Bi$_{2}$BrICl$_{4}$, nanosheet by MS2 (remark: doubtful) => valence band maximum below the vacuum level 7.46 eV
Cd$_{2}$P$_{3}$I [C2/c, no. 15], (001) face, 3.7 Å film by PBE+D3(BJ) => valence band maximum below the vacuum level 4.88 eV
BAlAsBi [R3m, no. 160], (11$\bar{2}$0) face, 3.9 Å film by DFT-PBEsol => valence band maximum below the vacuum level 5.00 eV
AgLiF$_{2}$ [P6$_{3}$/mmc, no. 194], (11$\bar{2}$0) face, 4.4 Å film by PBE+D4 => valence band maximum below the vacuum level 6.22 eV